{"compound": "Y2CI2", "space_group": "R-3m", "system": "neutral C-on-I antisite, 35-atom cell", "method": "r2SCAN+D3(BJ)", "mean outward displacement of first-shell atoms from the defect site [Å]": 0.107, "maximum host-atom displacement Δr_max [Å]": 0.613}
{"compound": "MgTiAu4", "space_group": "P4/mmm", "system": "(101) facet, 12.7 Å thick", "method": "r2SCAN+SOC", "density of electronic states g(E) within roughly 0.2 eV on either side of the Fermi level [states/eV per atom]": 0.652}
{"compound": "Hf2ZrV2Se10", "space_group": "C2/m", "system": "substitutional P on the Se site (P(Se)) (next to 2 Hf and 1 V), doped with 10% phosphorus", "method": "PBEsol+DMFT", "long-time d-shell moment in the paramagnet (maximum over sites) [μ_B]": 1.362, "largest instantaneous d-shell magnetic moment [μ_B]": 2.119}
{"compound": "La3Pd", "space_group": "Pnma", "system": "(100) facet, 10.8 Å thick", "method": "r2SCAN+SOC", "calculated E_gap [eV]": 0.00}